Simulation summary

Within rev-vdW-DF2, the reaction Al(acac)(CH3)2* → Al(CH3)2* + acac* on Ru(10-11) (acac: acetylacetonate) (remark: this method missed its lab check; the path may rise further; only an estimate, as no saddle converged) is found to have an activation barrier from the adsorbed reactant of 1.66 eV and an energy of the transition state relative to the gas-phase reactant of -1.39 eV.
Within r2SCAN on HSE06 geometries, a complex of a W-for-Hf substitution and an Y-for-Hf substitution in ordered Hf₀.₅Zr₀.₅O₂ [#7] (polar orthorhombic phase, Hf and Zr in alternate (001) planes, charge -1, spin 1, about C1 symmetry, nucleus: Zr with 7 O at 2.05 to 2.24 Å, 3.43 Å from the atom with the most spin) is found to have a net spin on the atom (in its Voronoi cell) of 0.008 electrons.
Within r2SCAN, an O atom (bonded to 1 In and 2 Ga; 3.60 Å from the defect) at interstitial H (charge +1; as a hydroxyl; nearest metals Ga at 2.4 Å, Ga at 2.5 Å, In at 2.7 Å, Ga at 2.9 Å and Ga at 3.0 Å) in non-crystalline In–Ga–Zn oxide with [In]:[Ga]:[Zn] = 2:3:1 (remark: such values missed their lab check; a learned potential made the glass) is found to have a quadrupole coupling C_Q of ¹⁷O of 4.52 MHz and a field-gradient asymmetry η of 0.56.
A complex of a Ca-for-Ga substitution and a Sc-for-Ga substitution in α-GaN (defect charge of -1) was studied in r2SCAN, where its Bader charge of N (one atom 1.3 Å from the defect's centre) equals -1.70 e, its Bader charge of N (one atom 2.1 Å from the defect's centre) equals -1.69 e, its Bader charge of N (mean over 2 atoms 2.8 Å from the defect's centre) equals -1.67 e, its Bader charge of Ga (one atom 2.8 Å from the defect's centre) equals 1.60 e, its Bader charge of N (mean over 2 atoms 3.2 Å from the defect's centre) equals -1.67 e and its Bader charge of N (one atom 3.7 Å from the defect's centre) equals -1.67 e.
Lu on Hf's site next to Nb on Hf's site in monoclinic HfO2 [P21/c] (in its lowest form at each charge) was studied in HSEsol (remark: not checked against measurements), where its transition level above valence band (+1/0) equals 0.24 eV, its pressure coefficient of the transition level's height above the valence band (+1/0) equals 6 meV/GPa and its pressure coefficient of the transition level's depth below the conduction band (+1/0) equals 5 meV/GPa.
Within rev-vdW-DF2 with HSE06 band edges, interstitial Al in Ge4SeS3 [P-1] (an ordered alloy, with the pure elements as reservoirs) (remark: a lower state may be missing; not checked against measurements) is found to have a formation energy with Fermi level in mid gap of 0.71 eV and a most stable charge with Fermi level in mid gap of 1 e.
Within r2SCAN, substitutional Zr on the Ru site in amorphous Ru₈₀P₂₀ (site average) (remark: a learned potential made the glass) is found to have a Bader charge of Zr of 1.63 e, a Bader volume of Zr of 11.9 Å³, a magnetic moment of Zr of 0 μB and a distance from Zr to its nearest atom of 2.64 Å.
A Ni-for-Mg substitution in rock-salt MgO (energetically preferred configuration in each charge state) was studied in HSE06 (remark: not checked against measurements), where its relaxation volume (charge +1, Fermi level at the valence band top) equals -2.0 Å³ and its relaxation volume (charge +1, Fermi level at the conduction band bottom) equals 8.4 Å³.
F on O's site in amorphous In-Zn oxide (In:Zn = 1:1) (at an O site originally bonded to Zn at 1.92 Å, Zn at 1.96 Å, Zn at 2.04 Å, In at 2.21 Å) was studied in HSE06 (remark: a learned potential made the glass; not checked against measurements; one site in one model; includes a lasting rearrangement of the glass), where its Fermi level, counted upwards from the conduction band minimum, at which the ion takes two electrons and parts into a neutral O vacancy and a distant ion (charge +1) equals 0.97 eV.
A complex of a Cl-for-O substitution and a Hf-for-Zr substitution in m-ZrO₂ (charge 0, spin 1/2, on the O site with 3 Zr at a mean 2.09 Å, about C1 symmetry, nucleus: Cl with 1 Hf at 2.42 Å, 2 Zr at 2.44 to 2.59 Å and 3 O at 2.65 to 2.70 Å, part of the defect, 2.44 Å from the atom with the most spin) was studied in HSE06 (remark: the isotropic part lacks core polarization; in a test radical the isotropic part was over 25% off the all-electron value), where its isotropic ³⁵Cl hyperfine coupling a equals -2.88 MHz and its axial ³⁵Cl hyperfine coupling b (A∥ = a + 2b) equals 0.40 MHz.
The ligand transfer F* + CCl4 → Cl* + CFCl3, which hands Cl to a top La atom (originally bonded to 9 F) on LaF₃ surface with (0001) orientation (periodic surface cell, 1.33 nm² in area) was studied in transition-state theory on RPBE//r2SCAN+rVV10 (remark: r2SCAN+rVV10 missed its lab check on barriers; a lower path may exist; other bonds change too), where its log10 of the rate of crossing the barrier in s⁻¹ (from the gas at 1 Torr, per free site, 150 °C) equals -21.7, its log10 of the rate of crossing the barrier in s⁻¹ (from the gas at 1 Torr, per free site, 250 °C) equals -17.1 and its log10 of the rate of crossing the barrier in s⁻¹ (from the gas at 1 Torr, per free site, 350 °C) equals -13.9.
Within LAK on r2SCAN geometries, an In atom (bonded to 6 O; 3.62 Å from the defect) at an O vacancy with one H 2.2 Å away (charge -1; as H on metal; the missing O was bonded to 1 In and 2 Ga; the metals nearest to the vacant site are Ga at 1.0 Å, Ga at 1.8 Å, In at 2.7 Å, In at 3.0 Å and Zn at 3.4 Å) in amorphous In-Ga-Zn oxide (In:Ga:Zn = 2:1:1) (remark: such values missed their lab check, which had only other elements; a learned potential made the glass; metals trap two of the electrons, and in HSE06 such forms are almost never as stable as charge +1) is found to have a quadrupole coupling C_Q of ¹¹⁵In of -191 MHz.
P occupying Si sites at the (211) twin boundary of C11b MoSi₂ (one solute per 0.85 nm² of boundary area) was studied in r2SCAN (remark: not checked against measurements), where its segregation energy from a substitutional site in bulk MoSi2 (negative if bound) (most stable site) equals -0.35 eV.
a silicon vacancy close to the Si(001)/Si₂N₂O interface (0.9 Å into the Si from interface 2, at a site bonded to 1 N + 1 O + 2 Si) was studied in HISS (remark: one site in one model; the carrier is trapped on other atoms nearby; a broken-symmetry spin state; the same calculation in HSE06 missed its lab check), where its transition level above valence band of Si (0/-1) equals 1.11 eV.
Ru at the coincidence interface of Ir(111) with bcc Ta(110) (one solute atom per 0.77 nm², matched at 6:5 surface cells, rotated by 19.5°, Ta strained by 0.8% and -1.3%) was studied in r2SCAN (remark: this method missed its lab check; an idealized interface, with no sites tried inside the Ta; the conductor would break within itself first), where its Rice-Wang change in the work of separation per solute atom (negative if embrittling) (solute on the Ir fracture surface) equals -0.14 eV and its change in the work of separation per area (solute on the Ir fracture surface) equals -0.03 J/m².
Within optB86b-vdW on r2SCAN geometries, an Ir interstitial in AlV₂C [#194] (remark: not checked against measurements) is found to have a solution energy (against bulk Ir) of 2.25 eV.
the aqueous reaction Si(NH₂)F₂-N(SiH₃)₂ + F⁻ (Si–N cleavage, SiN_x cluster model) (with 3 extra explicit solvent waters and 1 molar etchant, a second alternative (associative) to the lowest-lying pathway found) was studied in DLPNO-CCSD(T)/CBS//B3LYP-D4 plus ωB97M-V/SMD solvation (remark: this method missed its lab check; ωB97M-V's Si-N barriers are far below those from measured etch rates), where its Gibbs energy barrier at 25 °C (largest rise from the reactants or any minimum reached first) equals 76.5 kJ/mol.
The reaction C(CH3)3* → H* + CH2C(CH3)2(g) (β-hydride elimination; the group's β H atom goes to a surface As atom that is two bonds from its site) at the two atoms of one dimer (As-C(CH3)3 and bare As) on otherwise clean AlAs(001)-c(4×4)β (middle dimer of the dimer group, 1.28 nm² slab cell) was studied in r2SCAN+rVV10 (remark: not checked against measurements), where its reaction energy (to the separated products) equals 1.32 eV, its reaction energy (to the adsorbed products, before desorption) equals 0.98 eV and its desorption energy of the gaseous product equals 0.35 eV.
Within RPBE//rev-vdW-DF2, the splitting of surface-bound SiH₃Cl into adsorbed SiH₂Cl and one hydrogen adatom on the silicon-terminated (112) face of tetragonal WSi₂ precovered with 8.0 chlorine atoms per square nanometer (slab area 1.24 × 10⁻¹⁴ cm² per cell) (remark: the layer has a lower arrangement that the search missed; the surface itself rearranges; the layer rearranges into a higher form than its reference, and a lower one may exist; may include a further rebuilding of the surface; the clean surface's value is doubtful; it binds differently on the clean surface) is found to have an energy of the transition state less that on the clean surface, both relative to the gas of 1.96 eV.
An H atom (neighbours Ga at 1.56 Å (which has 3 O), Ga at 2.17 Å (5 O); nearest O at 2.47 and 2.60 Å) at an O vacancy holding one H (charge 0; as H on metal; the missing O was bonded to 4 Ga; nearest metals Ga at 1.7 Å, Ga at 2.2 Å, Ga at 2.2 Å, Ga at 2.3 Å and Ga at 3.4 Å) in amorphous Ga₂O₃ was studied in LAK on r2SCAN geometries (remark: a learned potential made the glass; this form is never the stable one in HSE06), where its net s spin on the atom (in its PAW sphere) equals 0.009 electrons.
thermal ALD of Co on Co(0001) from Co2(CO)8, then N2O (doses: 10 Pa for 2 s then 100 Pa for 10 s, with 5 s purges) was studied in a mean-field microkinetic model on optB88-vdW//rev-vdW-DF2 (worse than guessing on published processes) (remark: this model missed its lab check; the model has no sink for the precursor's carbon, so any that stays limits growth; unlimited, CVD-like growth from an endless supply of gas, with solid C favoured), where its net Co growth per cycle (300 °C) equals 170000 atoms/nm² and its net Co growth per cycle (400 °C) equals 160000 atoms/nm².
Within r2SCAN+rVV10 on rescaled r2SCAN geometries, one C atom captured by the Ru monovacancy in RuO₂ [#136] (3 O around C, vacancy creation plus C insertion, diamond and elemental Ru reservoirs) (remark: not checked against measurements; run without spin, though r2SCAN would give the crystal moments) is found to have a solution energy (without zero-point energy) of 2.26 eV.
Within transition-state theory with Eckart tunneling on CCSD(T)//ωB97X-D3(BJ), the metathesis reaction VCl₄ + SiH₂Cl₂ → VHCl₃ + SiHCl₃ in the gas phase (remark: not checked against measurements; its basis overbinds saddles with such heavy atoms, so the barrier is probably too low) is found to have a log10 of the rate constant in cm³ molecule⁻¹ s⁻¹ (100 °C, high-pressure limit) of -28.5, a log10 of the rate constant in cm³ molecule⁻¹ s⁻¹ (200 °C, high-pressure limit) of -25.6, a log10 of the rate constant in cm³ molecule⁻¹ s⁻¹ (300 °C, high-pressure limit) of -23.6 and a log10 of the rate constant in cm³ molecule⁻¹ s⁻¹ (400 °C, high-pressure limit) of -22.2.
Mo on In's site in bixbyite In2O3 [Ia-3] (charge +2, spin 1/2, on the In site with 6 O at a mean 2.19 Å, about C2 symmetry, nucleus: In with 6 O at 2.14 to 2.42 Å, 3.43 Å from the atom with the most spin, mean of 2 alike) was studied in HSE06, where its quadrupole coupling eQVzz/h of ¹¹⁵In equals 217 MHz, its field-gradient asymmetry η equals 0.39, its net spin on the atom (in its Voronoi cell) equals 0.003 electrons, its net s spin on the atom (in its PAW sphere) equals 0.002 electrons and its net p spin on the atom (in its PAW sphere) equals 0.001 electrons.